Simulation summary

zinc-blende GaSb (F-43m), at 8 GPa by PBE → calculated smallest direct gap 0.944 eV [experimental value: GaSb (cubic, F-43m) at ambient pressure: band gap 0.72 eV (300 K)]
rhombohedral elemental antimony, -2.25% (10-10) biaxial strain, out-of-plane dimension fixed by PBEsol (remark: doubtful: the k-mesh, or the interpolation on it, may be too coarse) → density of states within about 0.2 eV of the Fermi level 0.124 states/eV per atom
Rb2SiF6 (Fm-3m) by PBEsol → volume 16.6 Å³/atom
ordered Sr<sub>0.25</sub>Ca<sub>0.75</sub>O (Pm-3m) by PBE (remark: doubtful: it includes the strain energy of another functional's geometry) → energy of mixing from SrO and CaO in the Fm-3m structure 39.65 meV/atom